Q: What does r²SCAN+rVV10 give for Mg3/Al(111) (most stable three-dimensional or standing geometry) (remark: the program warned about an electronic state)?
A: The shortest Mg-Mg internuclear distance in the cluster is 2.96 Å, the min. distance to a surface aluminum atom is 2.84 Å, the Hirshfeld net spin population N↑ − N↓ of the cluster is 0.4 μB and the cluster–substrate binding energy excluding the relaxation of the detached cluster (positive = bound) is 1.91 eV.

Task: estimate the PBEsol ΔSCF on r²SCAN geometries result for vanadium at the lanthanum position in hexagonal lanthanum oxide (charge +2, atom: O with 5 La at 2.40 to 2.85 Å, 3.6 Å from the defect) (remark: such values missed their lab check).
Answer: O 1s binding energy shift with respect to the corresponding site in the pristine bulk -0.10 eV and O 1s core-level binding energy shift relative to the average over O sites in the perfect crystal -0.36 eV

Q: What does HSE06 on r²SCAN geometries give for an O atom (neighbours Ga at 1.82 Å (which has 4 O), In at 2.07 Å (5 O), In at 2.13 Å (5 O); 3.49 Å from the defect) at an O vacancy holding one H (charge +1; as H on metal; the missing O was bonded to 2 In and 2 Zn; nearest metals Zn at 1.7 Å, In at 2.0 Å, In at 2.6 Å, Zn at 2.8 Å and Zn at 3.0 Å) in a-InGaZnO (In:Ga:Zn = 5:1:6) (remark: such values missed their lab check; a learned potential made the glass)?
A: The ¹⁷O C_Q is 3.83 MHz and the asymmetry ηQ of the quadrupole coupling tensor is 0.70.

Q: What does spin-polarized r²SCAN+rVV10 on geometries relaxed without spin give for a shorted SrVO3(001)/PbZr0.5Ti0.5O3(001)/SrVO3(001) MFM stack (tetragonal P4mm ferroelectric, SrO electrode termination) (t = 17 cation planes, (Zr,Ti)O2 at both ends, ordered alloy, cubic perovskite SrVO3 electrode adopting the film lattice, abrupt interfaces, monodomain) (remark: the same calculation in r2SCAN+rVV10 missed its lab check; sensitive to spin; carriers spilled into the film in r2SCAN+rVV10, so barriers and fields reflect a pinned band edge, not the interface; includes any change in the interface's bonding)?
A: The electron barrier change ΔΦn upon polarization switching (away from the electrode minus toward it) is 2.11 eV.